First-principles data

Formula  Space group  Method  Magnetic moment [μB per atom]
Ba2Ni2In  C2/m  r²SCAN+rVV10  0.00
Y3Cu3Al  C2/m  r2SCAN  0.00
BaLa2Pt  R3m  r2SCAN  0.05
Ti2TaO6  P4_2nm  r²SCAN+U  0.00
Ca5Sn2Bi  I4/mcm  r2SCAN  0.00
K2YNpS4  P2/m  r²SCAN+rVV10  0.00
YB  R-3m  r²SCAN+rVV10  0.02
Sr8Ag2Si  Cm  r2SCAN  0.00
Ti3Te4  C2/m  r2SCAN  0.57
Ba4PS2  Cmcm  r²SCAN+rVV10  0.00
Y3RuSi3  C2/m  r2SCAN  0.00
K4Pu3TiS8  R-3m  r²SCAN+rVV10  1.00